DFT results

cubic MnRuIrAl [F-43m] was studied in r2SCAN, where its theoretical band gap with spin-orbit coupling equals 0.00 eV. Within r2SCAN, Y2InSn3 [Cmmm] is found to have a theoretical band gap with spin-orbit coupling of 0.00 eV. Within r2SCAN, tetragonal BaIrZn2Ga [P4/mmm] is found to have a theoretical band gap with spin-orbit coupling of 0.00 eV. tetragonal Hg2SnSiAs4 [I-4] was studied in HSE06, where its theoretical band gap with spin-orbit coupling equals 0.00 eV. orthorhombic Pd4InSb3 [Imm2] was studied in HSE06, where its theoretical band gap with spin-orbit coupling equals 0.00 eV. cubic Y12Ru6Sn [Im-3] was studied in r2SCAN, where its theoretical band gap with spin-orbit coupling equals 0.00 eV. Within r2SCAN, full-Heusler Ni2ZrSn is found to have a theoretical band gap with spin-orbit coupling of 0.00 eV. In experiments on Ni2ZrSn (Fm-3m), the band gap is 0 eV (Heusler, a metal, no gap). Ba2LaPt [P4/nmm] was studied in r2SCAN, where its theoretical band gap with spin-orbit coupling equals 0.00 eV.